Computed values

| compound | space group | method | remark | result |
|---|---|---|---|---|
| Sr10As4O3 | I4/mmm | r2SCAN+rVV10 | metallic, and in good metals electrons carry most of the heat | Pugh's ratio B/G 1.77; longitudinal wave speed c_L 4.28 km s⁻¹; speed of sound (transverse waves) 2.43 km s⁻¹; average sound velocity 2.70 km s⁻¹; Debye characteristic temperature 273 K; theoretical minimum κ_L 0.58 W/m-K |
| SnRhY | P-62m | r2SCAN | - | calculated electronic band gap E_g with SOC included 0.00 eV |